DFT results

1. TiSi [Cmmm], +1.5% uniaxial strain parallel to [001]: LDA D(E) averaged from about 0.2 eV below to about 0.2 eV above E<sub>F</sub> 0.547 states/eV per atom, strain energy per atom 1.618 meV atom⁻¹, axial stress under uniaxial loading (tensile positive) 2.739 GPa
2. B2 CuSc [Pm-3m]: SevenNet-0 (machine-learned potential) Hill shear modulus 20.74 GPa, Young's modulus (Voigt–Reuss–Hill average) 58.05 GPa, c<sub>11</sub> 119.8 GPa, c<sub>12</sub> 84.36 GPa, c<sub>44</sub> 23.06 GPa, Poisson's ratio (Voigt–Reuss–Hill average) 0.399
3. SiPb [P6<sub>3</sub>/mmc]: PBE incompressibility 50 GPa
4. ZnCd<sub>2</sub>MgTe<sub>4</sub> [Pm], at 6 gigapascals: GLLB-SC effective mass of electrons 0.14 m_0
5. BiNbLi<sub>2</sub>O<sub>6</sub> [R3]: WC calculated E<sub>g</sub> (direct) 1.565 eV
6. Zn<sub>7</sub>S<sub>4</sub>Se<sub>3</sub> [R3m]: Stillinger-Weber (force field) Hill shear modulus 31.23 GPa, Young's modulus (Voigt–Reuss–Hill average) 83.31 GPa, c<sub>11</sub> 124.4 GPa, c<sub>12</sub> 62.96 GPa, c<sub>13</sub> 60.16 GPa, c<sub>33</sub> 136.7 GPa
7. GaIn<sub>2</sub>Sb<sub>3</sub> [Cc], (010) in-plane biaxial strain of +0.5%: PET-OMat-S+D3(BJ) (machine-learned potential) volume per atom 33.1 A^3/atom
8. NaNiPO4 [Pnma]: r2SCAN largest local magnetic moment (spin contribution) 1.690 μ_B
9. AlTi<sub>3</sub> [P6<sub>3</sub>/mmc], (0001) in-plane biaxial strain of -2.25%: PBEsol lowest zone-center optical phonon frequency (negative if imaginary) 143.4 cm⁻¹
10. Mn<sub>5</sub>Lu [P6/mmm], at the lattice parameters of LuNi<sub>5</sub>: PBE D(E) averaged from about 0.2 eV below to about 0.2 eV above E<sub>F</sub> 1.717 states/eV per atom, largest local magnetic moment (spin contribution) 0.787 μ_B
11. AlGa<sub>3</sub>In<sub>2</sub>P<sub>6</sub> [Cm]: GFN1-xTB (tight binding) Hill shear modulus 22.25 GPa, Young's modulus (Voigt–Reuss–Hill average) 59.55 GPa, Poisson's ratio (Voigt–Reuss–Hill average) 0.338, polycrystalline longitudinal elastic wave velocity v<sub>l</sub> 4.615 km/s, polycrystalline shear wave velocity 2.283 km/s, θ<sub>D</sub>^el 276.0 K
12. MgGeNP [P3m1], +2% uniaxial strain along [11-20], other dimensions held: optB88-vdW orientationally averaged effective hole mass (harmonic average) 0.326 m_0
13. CdZn3S4 [P3m1], +2.4% uniaxial strain along [0001]: PBE mean transverse strain ε<sub>trans</sub> -0.611 %
14. Ga<sub>2</sub>InN<sub>2</sub>Sb [P3m1]: PBE+D3 lowest zone-center optical phonon frequency (negative if imaginary) 33.26 cm⁻¹
15. ZnCdTe<sub>2</sub> [I-42d]: BLYP calculated E<sub>g</sub> (direct) 0.914 eV
16. Cr3Si [Pm-3n]: PBEsol cell length a 4.465 Å, density 6.866 g/cm³, mean nearest-neighbor separation 2.299 Å [measured: a = 4.556 Å (A15), density = 6.5 g/cm³ (A15)]